Nb₂N (P3̄1m, no. 162), interstitial H diffusion, highest-energy transition state of (001) in-plane migration, H with 3 Nb and 1 N neighbors / DFT-r2SCAN / minimum H-Nb distance: 1.81 Å / minimum H-N distance: 2.31 Å / shortest distance from H to any Nb site of the undistorted host lattice: 1.67 Å / H hop length: 1.77 Å
NbAl3 (I4/mmm), interstitial H, most stable site, H next to 1 Nb and 4 Al / DFT-r2SCAN / minimum H-Nb distance: 1.84 Å / minimum H-Al distance: 2.01 Å / shortest distance from H to any Nb site of the undistorted host lattice: 1.84 Å